| Compound | Case | Theory | Remark | Result |
|---|---|---|---|---|
| amorphous mixed oxide of indium, gallium and zinc in the atomic proportions 1:4:1 | O atom (bonded to 1 In and 2 Ga; 1.72 Å from the defect) at interstitial H (charge +1; as a hydroxyl; nearest metals Ga at 2.3 Å, Zn at 2.3 Å, Ga at 2.4 Å, Ga at 2.5 Å and In at 2.8 Å) | DFT-r2SCAN | such values missed their lab check; a learned potential made the glass | oxygen-17 quadrupolar coupling C_Q 4.83 MHz; ηQ 0.44 |
| amorphous In-Ga-O with In:Ga = 1:5 | O atom (of a hydroxyl; neighbours Ga at 2.10 Å (which has 6 O), In at 2.13 Å (6 O), In at 2.33 Å (5 O); H at 0.980 Å; 0.98 Å from the defect) at interstitial H (charge +1; as a hydroxyl; nearest metals Ga at 2.3 Å, In at 2.4 Å, Ga at 2.5 Å, In at 2.7 Å and Ga at 2.8 Å) | HSE06 on r²SCAN geometries | such values missed their lab check; a learned potential made the glass | oxygen-17 quadrupolar coupling C_Q 5.25 MHz; ηQ 0.68 |
| amorphous Ga-Zn oxide (Ga:Zn = 2:1) | O atom (bonded to 3 Ga; to 4 Ga without the defect; 3.94 Å from the defect) at an O vacancy (charge +2; the missing O was bonded to 2 Ga and 1 Zn; nearest metals Ga at 1.9 Å, Ga at 2.2 Å, Zn at 2.5 Å, Ga at 3.4 Å and Ga at 3.5 Å) | HSE06 on r²SCAN geometries | such values missed their lab check; a learned potential made the glass | oxygen-17 quadrupolar coupling C_Q 4.18 MHz |
| amorphous In-Ga-O with In:Ga = 1:2 | O atom (bonded to 2 In and 1 Ga; 3.94 Å from the defect) at interstitial H (charge -1; as H on metal; nearest metals In at 1.9 Å, In at 2.0 Å, Ga at 3.2 Å, Ga at 3.2 Å and In at 3.5 Å) | DFT-r2SCAN | such values missed their lab check; a learned potential made the glass; usually not the lowest form at this charge; includes a lasting rearrangement of the glass | oxygen-17 quadrupolar coupling C_Q 5.64 MHz; ηQ 0.25 |
| amorphous In-Ga-Zn oxide (In:Ga:Zn = 3:2:1) | O atom (bonded to 3 In and 1 Zn; 3.00 Å from the defect) at interstitial H (charge -1; as H on metal; nearest metals Ga at 1.6 Å, Zn at 1.8 Å, Ga at 2.9 Å, Ga at 3.2 Å and In at 3.4 Å) | HSE06 on r²SCAN geometries | such values missed their lab check; a learned potential made the glass; usually not the lowest form at this charge | oxygen-17 quadrupolar coupling C_Q -2.16 MHz |
| amorphous Ga-Zn oxide (Ga:Zn = 5:1) | O atom (bonded to 3 Ga; 3.55 Å from the defect) at an O vacancy (charge +2; the missing O was bonded to 3 Ga; nearest metals Ga at 2.2 Å, Ga at 2.3 Å, Ga at 2.4 Å, Ga at 2.9 Å and Ga at 3.3 Å) | HSE06 on r²SCAN geometries | such values missed their lab check; a learned potential made the glass | oxygen-17 quadrupolar coupling C_Q 6.59 MHz |
| amorphous In-Zn-O with In:Zn = 5:1 | O atom (bonded to 3 In and 1 Zn; 2.80 Å from the defect) at an O vacancy (charge 0; the missing O was bonded to 2 In and 1 Zn; nearest metals Zn at 1.7 Å, In at 2.1 Å, In at 2.5 Å, Zn at 2.7 Å and In at 3.0 Å) | DFT-r2SCAN | such values missed their lab check; a learned potential made the glass; it may ionize in a larger cell; the sign means little, as η is near 1 | oxygen-17 quadrupolar coupling C_Q -1.66 MHz; ηQ 0.92 |
| amorphous In-Zn-O with In:Zn = 2:1 | O atom (bonded to 1 In and 3 Zn; to 2 In and 2 Zn without the defect; 2.72 Å from the defect) at an O vacancy holding two H (charge +2; as one H on metal and a hydroxyl; the missing O was bonded to 1 In and 2 Zn; nearest metals Zn at 1.7 Å, In at 2.1 Å, Zn at 2.5 Å, In at 3.4 Å and In at 3.5 Å) | LAK on r²SCAN geometries | such values missed their lab check; a learned potential made the glass | oxygen-17 quadrupolar coupling C_Q -2.00 MHz |
| amorphous In-Zn-O with In:Zn = 1:3 | O atom (bonded to 2 In and 2 Zn; 2.80 Å from the defect) at an O vacancy with one H 3.5 Å away (charge -1; as H on metal; the missing O was bonded to 1 In and 3 Zn; the metals nearest to the vacant site are Zn at 1.5 Å, Zn at 2.0 Å, Zn at 2.1 Å, In at 2.1 Å and In at 3.5 Å) | DFT-r2SCAN | such values missed their lab check; a learned potential made the glass; it may ionize in a larger cell; metals trap two of the electrons, and in HSE06 such forms are almost never as stable as charge +1 | oxygen-17 quadrupolar coupling C_Q 4.08 MHz; ηQ 0.48 |
| amorphous In-Ga-O with In:Ga = 1:1 | O atom (bonded to 1 In and 2 Ga at 1.79 to 2.09 Å), defect-free, melt-quenched sample 7 | r²SCAN with semicore states | such values missed their lab check; a learned potential made the glass | oxygen-17 quadrupolar coupling C_Q 4.86 MHz |
| amorphous In-Ga-Zn oxide (In:Ga:Zn = 10:1:1) | O atom (bonded to 4 In; 3.55 Å from the defect) at an O vacancy with one H 2.7 Å away (charge -1; as H on metal; the missing O was bonded to 3 In; the metals nearest to the vacant site are Ga at 1.6 Å, In at 2.1 Å, In at 2.1 Å, In at 2.2 Å and In at 3.9 Å) | HSE06 on r²SCAN geometries | such values missed their lab check; a learned potential made the glass; it may ionize in a larger cell; metals trap two of the electrons, and in HSE06 such forms are almost never as stable as charge +1 | oxygen-17 quadrupolar coupling C_Q 2.73 MHz |
| amorphous mixed oxide of indium, gallium and zinc in the atomic proportions 4:1:1 | O atom (bonded to 3 In and 1 Zn; 3.84 Å from the defect) at interstitial H (charge +1; as a hydroxyl; nearest metals In at 2.5 Å, Zn at 2.5 Å, In at 2.6 Å, In at 2.8 Å and In at 3.0 Å) | LAK on r²SCAN geometries | such values missed their lab check; a learned potential made the glass; the sign means little, as η is near 1 | oxygen-17 quadrupolar coupling C_Q 2.25 MHz |
| amorphous mixed oxide of indium, gallium and zinc in the atomic proportions 1:3:2 | O atom (bonded to 2 Ga and 1 Zn; 3.99 Å from the defect) at an O vacancy with one H 3.6 Å away (charge -1; as H on metal; the missing O was bonded to 1 Ga and 3 Zn; the metals nearest to the vacant site are Zn at 1.2 Å, Ga at 1.6 Å, Zn at 2.4 Å, Ga at 3.0 Å and Ga at 3.5 Å) | HSE06 on r²SCAN geometries | such values missed their lab check; a learned potential made the glass; metals trap two of the electrons, and in HSE06 such forms are almost never as stable as charge +1 | oxygen-17 quadrupolar coupling C_Q 4.40 MHz |
| amorphous mixed oxide of indium, gallium and zinc in the atomic proportions 1:2:1 | O atom (bonded to 3 In and 1 Zn at 2.11 to 2.20 Å), defect-free, melt-quenched sample 8 | r²SCAN with semicore states | such values missed their lab check; a learned potential made the glass | oxygen-17 quadrupolar coupling C_Q -1.91 MHz |
| amorphous Ga-Zn-O with Ga:Zn = 1:5 | O atom (bonded to 1 Ga and 3 Zn at 1.90 to 2.03 Å), defect-free, melt-quenched sample 6 | LAK on r²SCAN geometries | such values missed their lab check; a learned potential made the glass | oxygen-17 quadrupolar coupling C_Q 1.85 MHz |
| amorphous In-Zn-O with In:Zn = 1:2 | O atom (bonded to 1 In and 3 Zn; 1.90 Å from the defect) at interstitial H (charge -1; as a hydroxyl; nearest metals Zn at 2.4 Å, Zn at 2.5 Å, Zn at 2.5 Å, Zn at 2.5 Å and In at 3.1 Å) | LAK on r²SCAN geometries | such values missed their lab check; a learned potential made the glass; it may ionize in a larger cell; metals trap two of the electrons, and in HSE06 such forms are almost never as stable as charge +1; includes a lasting rearrangement of the glass | oxygen-17 quadrupolar coupling C_Q 3.18 MHz |